crystal & system & functional & remark & log10[uptake rate on Ru(0001) / uptake rate on SiOCH] at 250 °C & log10[uptake rate on Ru(0001) / uptake rate on SiOCH] at 350 °C \\
\hline
Ru(0001) (bare) versus SiOCH, represented by methylated amorphous SiO₂ with 2.8 Si–CH₃ and 1.4 OH per nm² & initial uptake of tricarbonyl(trimethylenemethane)ruthenium after the inhibitor bis(dimethylamino)dimethylsilane (100 Pa; a full layer wherever it stays), precursor pressure of 10 Pa & transition-state theory on r²SCAN+rVV10 (no better than guessing on published processes) & this method missed its lab check on sticking probabilities; first steps on ideal surfaces, not a film's selectivity; one patch of a glass that a learned potential made; the slab may have a lower form; this approach missed its lab check on selectivity; uptake on Ru(0001) may be too high; uptake on SiOCH may be too high & 10.6 & 8.8 \\